Computed values

crystal, case, functional, remark, Arrhenius activation energy of desorption of the gaseous product (250 °C) [eV], log10 of the rate constant of desorption of the gaseous product in s⁻¹ (250 °C)
"SiOCH, modeled as methylated amorphous SiO₂ with 2.8 Si-CH₃ and 1.4 OH per nm²", "reaction OH* + aniline → NHPh* + H2O, 1.45 nm² cell, gas at 10 Pa", transition-state theory on HSE06-D3(BJ)//r2SCAN+rVV10, not checked against measurements; one patch of a glass that a learned potential made; the slab may have a lower form; with estimated vibrations, 0.38, 12.9